| formula | space group | functional | enthalpy of formation [eV/atom] |
|---|---|---|---|
| Sc2TiBiO6 | R3 | PBE | -2.72 |